First-principles data

RPBE ΔSCF on r²SCAN+rVV10 geometries gives a Cl atom (bonded to 3 Mo of the surface; one of 2 alike) of reacted AlMeCl2 (split into CH3Al (on Mo) and 2 × Cl (on Mo)) on adsorbate-free Mo(110) (coverage = 0.89/nm2) (remark: not checked against measurements; other products may be lower) a core-level Cl 2p3/2 binding-energy shift (relative to Cl bonded to Al in gaseous AlMeCl2, after adding the adsorbate-free surface's work function) of -1.87 eV.
HSE06 ΔSCF on r²SCAN+rVV10 geometries gives a Cl atom (in Cl3Si; bonded to Si; one of 3 alike) of the adsorbed product of the step SiCl3* → SiCl2* + Cl* (earlier: Si2Cl6 dissociates at its bond to SiCl3; SiCl3 = trichlorosilyl) on bare (0001)-oriented β-Si3N4 surface (coverage = 0.67/nm2) (remark: not checked against measurements; the surface is metastable, as it has a lower form; the product may have lower forms) a ΔBE(Cl 2p3/2) vs. Cl bonded to Si in Si2Cl6(g) of -1.91 eV.